DFT results

1. Mg2Ga2S2Se3, sheet: r²SCAN lattice parameter a 3.834 Å, thickness t measured between outermost atomic centres 12.38 Å